First-principles data

Crystal  Space group  Case  Theory  Remark  Result  observed
hexagonal CdTe (11-20)  -  d_slab = 11.7 Å  RPBE+D3  -  ionization potential (IP) 5.3 eV  CdTe (F-43m): ionisation energy = 5.72 eV
ordered Zr0.25Ti0.75O2  No. 6  neutral Ti_{i}, 24 atoms per supercell, pure elements as reference  DFT-PBE  doubtful: it includes the strain energy of another functional's geometry  defect formation energy 0.7 eV  -
C40 VSi2  P6222  (0001) surface, 6.3 Å film  PET-OMat-S (machine-learned potential)  -  surface energy 2.0 J m-2  -
LaAuO2 (11-20)  No. 166  d_slab = 7.8 Å  PBEsol+D3  -  surface energy 1.1 J m-2  -
ordered Ga0.5Al0.5P (11-20)  No. 156  d_slab = 5.8 Å  DFT-PBEsol  -  ionization potential (IP) 5.7 eV  -
D023 ZrAl3 (1 0 0)  No. 139  d_slab = 10.0 Å  DFT-PBE  -  surface energy 1.7 J m-2  -
MgCd2Zn3O6  C2  Sb substituting for Cd, 25% Sb  DFT-PBE  -  lattice parameter b 4.843 Å; lattice constant c 6.708 Å; average nearest-neighbor distance at the 4-coordinate dopant site 2.164 Å; relative change in volume per atom 1.767 %  -
SnSe2 (10-11)  No. 180  d_slab = 10.1 Å  r2SCAN+D3(BJ)  doubtful: the cells may differ in a second way, such as a distortion that only some of them made, so their differences needn't come from the stated change  electron affinity (EA) 5.5 eV  SnSe2 (P-3m1): electron affinity = 5.18 eV (n-type)
TiCrN2  No. 123  -  DFT-PBEsol  -  net magnetic moment μ 0.6 μB/atom  -
Ta5NbN6  No. 6  neutral Nb_{Ta} (site 4 of 5), 24 atoms per supercell, pure elements as reference  PET-OMat-S (machine-learned potential)  -  defect formation energy 0.3 eV  -
Zr2VW3Si3  Amm2  -  PET-OMat-S (machine-learned potential)  -  E_form -0.4 eV/atom  -
ZnCuF4  No. 140  -  DFT-PBE  -  crystal density 5.066 g/cm3; mean nearest-neighbour (NN) spacing 1.974 Å; length of lattice vector a 5.156 Å; lattice constant c 10.11 Å; average distance from Zn to its 8 nearest neighbors 2.217 Å  -
ZrTaMo (0 1 0)  No. 65  d_slab = 6.9 Å  RPBE  -  work function Φ 4.2 eV  -
Cu3AgO2  No. 166  -  WC  -  average electron effective mass 1.03 m_e  -
Rh4SbAs  R-3m  -  PET-OMAD-S (machine-learned potential)  -  shear modulus (VRH average) 57.97 GPa; Hill-averaged Young's modulus 157.6 GPa; single-crystal elastic constant C11 256.0 GPa; single-crystal elastic constant C12 149.5 GPa; single-crystal elastic constant C13 154.1 GPa; single-crystal elastic constant C33 257.4 GPa  -
ordered TiSi0.875Ge0.125  No. 10  neutral Ge_{Si} (site 2 of 5), 32 atoms per supercell, pure elements as reference  DFT-PBE  -  defect formation energy 0.2 eV  -
RuNiAl3 (1 0 0)  No. 107  d_slab = 6.1 Å  DFT-PBEsol  -  surface energy 2.5 J m-2  -
MnPtSb  F-43m  neutral Pt-on-Sb antisite, 24-atom cell, from the pure elements  DFT-r2SCAN  -  defect formation energy 1.7 eV  -
GeSe2  P-3m1  sheet, 3 layers  RPBE+SOC  -  electronic DOS in a window of about ±0.2 eV centered on the Fermi energy 0.245 states/eV per atom  -
Sr2CuO2Br2 (1 0 0)  No. 139  d_slab = 6.0 Å  DFT-PBE  -  mean nearest-neighbour (NN) spacing 2.507 Å; separation of the film's two opposite outermost atomic planes 4.369 Å; shortest interatomic distance d_min 1.902 Å  -
ordered MgAl0.5In0.5PO5  No. 4  neutral Li_{i}, 32-atom supercell  DFT-PBEsol  -  maximum host-atom displacement Δr_max 0.678 Å  -
Cs2NaScI6 (1 1 0)  No. 225  d_slab = 16.8 Å  DFT-PBEsol  -  electron affinity (EA) 3.6 eV  -
B5P3As2  Imm2  S substituting for P (site 2 of 2), 1 in 9  DFT-r2SCAN  -  length of lattice vector a 3.286 Å; lattice parameter b 16.36 Å; lattice constant c 4.626 Å; average nearest-neighbor distance at the 4-coordinate dopant site 2.024 Å; relative change in volume per atom -0.004 %  -
TaMo  -  (010) film, about 9 Å thick ({110} on the underlying cubic axes)  DFT-PBE  -  electronic DOS in a window of about ±0.2 eV centered on the Fermi energy 0.827 states/eV per atom  -